First-principles data

Task: estimate the ωB97M-V//r2SCAN+rVV10 with a CCSD(T) cluster correction result for the reaction O-Sn(NMe2)3* + NH2 → O-Sn(NMe2)2(NMeCH2)* + NH3 (hydrogen abstraction by a radical; following O-H* + Sn(NMe2)4 → O-Sn(NMe2)3* + HNMe2; the grafted Sn is bonded to one O of the surface) on α-cristobalite SiO2(101) with 4.9 single silanols per nm² (1.63 nm² cell) (remark: not checked against measurements).
Answer: adsorption energy before reaction (negative if bound) 0.02 eV, reaction energy (from the separated reactants to the separated products) -0.74 eV, reaction energy (from the separated reactants to the adsorbed products, before desorption) -1.26 eV and desorption energy of the gaseous product 0.52 eV

Task: estimate the PBE0-D3(BJ)//ωB97X-D3(BJ) result for the gas-phase dissociative ionization e⁻ + W(NtBu)2(NMe2) → W(NtBu)(NMe2) + NtBu⁺ (rearranged) + 2 e⁻ (remark: not checked against measurements; a ground state's spin is unsure).
Answer: thermochemical threshold energy at 0 K 11.58 eV